{"compound": "gas-phase reaction Sn(tBu)(NMe2)3 + NH3 → Sn(tBu)(NH2)(NMe2)2 + HNMe2", "method": "transition-state theory on ωB97M-V//PBE0-D3(BJ)", "remark": "not checked against measurements; the barrier from the reactants' complex may be much higher", "log10 of the effective first-order rate constant in s⁻¹ for 100 Pa of coreactant at 200 °C": -3.4, "log10 of the effective first-order rate constant in s⁻¹ for 100 Pa of coreactant at 300 °C": -2.4, "log10 of the effective first-order rate constant in s⁻¹ for 100 Pa of coreactant at 400 °C": -1.7}
{"compound": "gas-phase reaction GeEt4 + H2S → GeEt3(SH) + C2H6", "method": "transition-state theory on ωB97M(2)//PBE0-D3(BJ)", "remark": "not checked against measurements; the barrier from the reactants' complex may be much higher", "log10 of the effective first-order rate constant in s⁻¹ for 100 Pa of coreactant at 200 °C": -19.4, "log10 of the effective first-order rate constant in s⁻¹ for 100 Pa of coreactant at 300 °C": -15.5, "log10 of the effective first-order rate constant in s⁻¹ for 100 Pa of coreactant at 400 °C": -12.7}